monoclinic CuAl(001)/orthorhombic In$_{4}$Se$_{3}$(010) junction / r2SCAN+rVV10 / smallest cross-interface atomic separation: 2.44 Å / interface dipole: 0.08 eV
cubic Fe(110)/rhombohedral GeTe(11-20) junction / r2SCAN+rVV10 / smallest cross-interface atomic separation: 2.35 Å / interface dipole: 0.26 eV